Computed values

Compound & Space group & Case & Theory & Remark & 300 K lattice thermal conductivity with phonon MFPs boundary-limited to 20 nm [W/(m K)] & 300 K lattice thermal conductivity with phonon MFPs boundary-limited to 100 nm [W/(m K)] & 300 K lattice thermal conductivity with phonon MFPs boundary-limited to 1000 nm [W/(m K)] \\
\hline
4H-silicon carbide & #186 & Hf substitutional on Si, 4H, Si(k) site, neutral charge state, defect concentration 1×10²⁰ cm⁻³, directionally averaged & r2SCAN + T-matrix and Boltzmann transport & this method missed its lab check & 25.7 & 53.9 & 80.9 \\